Computed values

[RPBE-D3//r2SCAN+rVV10] GaMe3 adsorbed on Si(100)-(2×1), with one NH2 and one H on each dimer, and every NH2 on the same side of the row, coverage 0.85 per nm², intact (remark: not checked against measurements): adsorption energy, negative when adsorption is favourable = -0.84 eV
[r2SCAN+rVV10] α-cristobalite SiO2(101) surface with 4.9 single silanol groups per nm², loss peak (mostly the bend of OH bonded to Hf and Si) in the infrared difference spectrum (after less before, reacting groups only, field normal to the surface, 20 cm-1 line width) of the step O-HfCl3* + H2O → O-HfCl2(OH)* + HCl (earlier: HfCl4 binds at O-H and loses Cl as HCl), in-plane cell area of 1.6 nm² (remark: not checked against measurements; the product may have lower forms): infrared (IR) absorption intensity lost per simulation cell, as for one line of the same height = 130 km/mol
[BEEF-vdW on rev-vdW-DF2 geometries] bare Cu(111) surface, ordered monolayer of the phosphonic acid C11H26NO3P (R-PO(OH)2 → RPO3H* + ½ H2, R = 11-aminoundecyl), 3.64 × 10¹⁴ molecules/cm², 1 per cell (remark: this kind of calculation missed its lab check; such changes were mostly too negative): work function difference (coated minus uncoated) = -1.76 eV
[r2SCAN+rVV10//rev-vdW-DF2] C2H6 adsorbed on Si-terminated tetragonal WSi2(112) (remark: the same calculation in rev-vdW-DF2 missed its lab check): surface binding energy of the adsorbate, Eb (negative if bound) = -0.24 eV, ΔE_form (ref. CH4(g) and H2(g)) = 0.56 eV
[DFT-r2SCAN] gold (Au) in Fm-3m, under (001)[110] shear, all other stress components relaxed (remark: this method missed its lab check; in r2SCAN an instability sets in before the peak): theoretical strength in shear τth (first local maximum of the Cauchy stress) = 1.71 GPa, ratio of ideal shear strength to shear modulus = 0.072
[PBE0-D3(BJ)//ωB97X-D3(BJ)] an intermediate of the gas-phase ligand exchange Al(CH3)2Cl + AlH3 → AlH(CH3)Cl + AlH2(CH3), singlet, with both the old and the new bonds (remark: not checked against measurements): enthalpy at 298 K with respect to the infinitely separated reactants = -116.2 kJ/mol
[r2SCAN-D4//ωB97X-D3(BJ)] gaseous AlF(NH2)2, name: diamidofluoroaluminium (remark: not checked against measurements; the ion is at best metastable): adiabatic electron affinity (AEA) = -0.04 eV, first VDE of the corresponding monoanion = 0.78 eV
[DFT-r2SCAN] wurtzite Al0.67Sc0.33N with Ge on 18.8% of the cation sites and compensating vacancies on 6.25% of the cation sites, stress-free, one quasi-random Al20Sc16Ge9N48 cell, lowest unconstrained path found for polarization reversal in 48 formula units (remark: not checked against measurements): ferroelectric switching energy barrier = 50.2 meV per formula unit